La3GaO6 (Cmc21) by r²SCAN → density ρ 6.13 g/cm^3, decomposition energy (negative if stable) -7 meV/atom, E_coh 6.50 eV per atom
Pd2SrSb2 (P4/nmm), neutral Va_{Sb} defect, Sb-rich limit by r²SCAN → formation enthalpy 1.06 eV
In9Cu4Ca11 (Cmmm) by r²SCAN+rVV10 → density ρ 4.77 g/cm^3, decomposition energy (negative if stable) 40 meV/atom, E_coh 3.13 eV per atom, total DOS at the Fermi energy 0.43 per eV per atom
Y4GeN3 (21-30) surface (P63/mmc) by r²SCAN (remark: on (21−30), next to Ge and Y) → r2SCAN activation energy for dissociation of adsorbed H2 0.04 eV, E_ads(dissociated H2, adjacent fragments, r2SCAN) -1.02 eV, H2 dissociation TS energy (r2SCAN) -0.18 eV